## SiO2 (amorphous, free surface OH: 1.4 nm⁻²), etch step (*O)3SiF + HF(g) + H2O(g) → (*O)2SiF2 + *OH + H2O(g) (HF breaking the Si-O back bond, with H2O as the proton's relay), Si site with initial bond lengths Si-F 1.58 Å and Si-O 1.62, 1.64, 1.66 Å, breaking the 1.66 Å bond, 1.45 nm² cell
rev-vdW-DF2//r²SCAN+rVV10 results
remark: not checked against measurements; one patch of a glass that a learned potential made; one site of one small amorphous model; other bonds change too; the surface is metastable, as it has a lower form
reaction energy ΔEr (free reactants → free products): -1.63 eV
E_des of the gaseous product: 0.49 eV

## third intermediate in the aqueous cleavage of the Ge-O bond of Ge(OH)2F-OGe(OH)3 (a cluster model of GeO2) by HF2⁻, 3 further explicit waters, etchant at 1 mol/L, associative path; at this point: adduct
B3LYP-D4/C-PCM results
distance between the central Ge and the leaving O: 2.061 Å

## zincblende AlAs (F-43m), As vacancy (V_As), charge -1, atom: As with 4 Al at 2.44 to 2.48 Å, 4.0 Å from the defect
PBEsol ΔSCF on r²SCAN geometries results
remark: such values missed their lab check
As 3d core-level binding energy shift from the defect-free crystal: -0.42 eV

## gaseous Ni(CO)(PF3), name: carbonyl(trifluorophosphine)nickel
ωB97X-D3(BJ) results
nickel–carbon distance: 1.771 Å
nickel–phosphorus distance: 2.058 Å
C–Ni–P angle: 138 degrees

## the aqueous cleavage of the Si-Si bond of Si(SiH3)2(OH)-SiH3 (a cluster model of silicon) by HF, 1 further explicit water, etchant at 1 mol/L, associative path
PBE0-D3(BJ)/SMD//B3LYP-D4 results
remark: this method missed its lab check; a lower path may exist
free energy of activation ΔG_act (25 °C, max. rise from reactants or any prior minimum): 148.9 kJ/mol
log10(k_Eyring/s⁻¹) per bond at 25 °C with 1 mol/L etchant: -13.3

## Σ3 (22-1)/(001) [1-10] asymmetric tilt grain boundary in gold, fcc phase
PBEsol + SOC + Landauer transport results
remark: the same calculation in r2SCAN missed its lab check
AR: 0.224 fΩ m²
average probability that an electron coming from the (22-1) grain is reflected: 16.4 %
average probability that an electron coming from the (001) grain is reflected: 16.1 %
specific Landauer conductance (per unit area): 0.7254 ×10¹⁵ S/m²

## a-InZnO (In:Zn = 1:3), O vacancy (charge +2)
r²SCAN results
remark: not checked against measurements; a learned potential made the glass; without the cell's charged background, about 0.2 eV higher per unit of positive charge; with the core hole its sign may differ; some sites include a lasting rearrangement of the glass
defect-induced change in the average initial-state 1s binding energy of the same oxygen atoms within 4 Å of the defect (mean across 16 sites): 0.16 eV
initial-state O 1s core-electron binding energy shift (ΔCEBE) from the same atoms in the defect-free host, averaged over O within 4 Å of the defect, minimum of 16 sites sampled: -0.05 eV
defect-induced change in the average initial-state 1s binding energy of the same oxygen atoms within 4 Å of the defect (maximum across 16 sites): 0.32 eV

## Al7N8Sc (Cm), Ta interstitial (Ta_i), chemically ordered alloy
r²SCAN with HSE06 band edges results
remark: a lower state may be missing; an unsure finite-size correction
zero-phonon line for hole capture in charge state +2: 2.84 eV
lattice relaxation energy for hole capture by the +2 charge state: 0.69 eV
mean phonon energy of the q → q + 1 hole-capture transition with q = +2: 76 meV
lower-bound Huang-Rhys factor for capture of a hole by the defect with charge +2: 9.2
classical barrier for nonradiative hole capture in charge state +2: 1.65 eV
luminescence band width at 300 K for capture of a hole by the defect with charge +2: 0.57 eV

## monoclinic HfO2 (P21/c), vacancy on O's site, fourfold O site, charge +2, no free-carrier scattering, 1e20 defects/cm³, 300 K, relaxation-time approximation
r²SCAN + T-matrix and Boltzmann transport results
remark: this method missed its lab check on dopants that give free carriers; the defect's scattering is probably a little low; the host's anharmonic force constants fit less well than usual; a lower structure may have been missed; this charge state may not be the stable one
phonon frequency at 50% cumulative lattice thermal conductivity: 2.1 THz
phonon mean free path at 50% cumulative thermal conductivity: 37 nm

## CSi (P6_3mc), brittle cleavage on a (0001) plane containing an interstitial hydrogen layer, 4H stacking, 1 H per primitive (1×1) surface cell (12.2 per nm²), neutral supercell, separated between atomic planes initially 1.89 Å apart, one half ending in Si and the other in C
PBEsol on rescaled r²SCAN geometries results
remark: not checked against measurements; the guests by themselves already part the crystal
maximum traction under rigid separation (estimated at the r2SCAN peak-traction opening): 0.52 GPa
estimated change in peak cohesive stress (σ_max − σ_max,pure)/σ_max,pure at the r2SCAN peak-traction opening: -99.1 %

## gaseous SiMe2(OtBu), name: (tert-butoxo)dimethylsilicon
ωB97M-V without VV10//ωB97X-D3(BJ) results
remark: not checked against measurements
average static electronic dipole polarizability: 16.7 Å3

## the reaction RuH2(PF3)3* → RuH(PF3)3* + H* on Ru(0001)
RPBE//rev-vdW-DF2 results
remark: this method puts whole depositions too far uphill
reaction energy for separately adsorbed reactants and products: -0.15 eV

## low-density a-InGaZnO4 model with ρ = 5.53 g·cm⁻³, Zn atom (bonded to 4 O; 3.67 Å from the defect) at an O vacancy (charge +2; the missing O was bonded to 3 In; nearest metals In at 2.3 Å, In at 2.4 Å, In at 3.0 Å, Ga at 3.5 Å and In at 3.6 Å)
LAK on r²SCAN geometries results
remark: such values missed their lab check; a learned potential made the glass; includes a lasting rearrangement of the glass
C_Q(⁶⁷Zn): -29.8 MHz

## gas-phase reaction C6F12O⁻ → CF3CFC(O)CF(CF3)2 + F⁻, parent molecule: perfluoro(2-methyl-3-pentanone)
ωB97M-V//ωB97X-D3(BJ) results
remark: not checked against measurements
dissociation energy at 0 K: 2.88 eV

## interstitial O at the asymmetric 40.5° grain boundary (5 -14 3)/(-5 -13 6) (Σ23) in bcc Mo, site ranked 8 of 86 from the most stable by a learned potential, 0.66 solute atoms per nm²
PBEsol + Landauer transport results
remark: the same calculation in r2SCAN missed its lab check on pure metals' clean boundaries
additional specific resistance due to the solute: 0.090 fΩ m²
AR: 0.982 fΩ m²
average probability that an electron coming from the (5 -14 3) grain is reflected: 55.5 %
average probability that an electron coming from the (-5 -13 6) grain is reflected: 55.0 %
specific Landauer conductance (per unit area): 0.5625 ×10¹⁵ S/m²

## the aqueous equilibrium [SiO(OH)3]⁻ + HF ⇌ [SiF(OH)4]⁻
ωB97M-V/SMD//B3LYP-D4 with no outer waters results
remark: not checked against measurements, and ωB97M-V/SMD's mean absolute error on binding constants is 8.1 log units
log10 equilibrium constant (25 °C): 9.5
standard molar Gibbs energy of reaction at 25 °C: -54.0 kJ/mol